When Pd$_{10}$SeSn$_2$Te$_3$ [Amm2, orthorhombic] is calculated with PET-OMat-S (machine-learned potential) (remark: doubtful: it includes the strain energy of another functional's geometry), the ΔH$_{mix}$ relative to Pd$_5$SnTe$_2$ (I4/mmm) and Pd$_5$SnSe$_2$ (I4/mmm) is -2.244 meV atom⁻¹.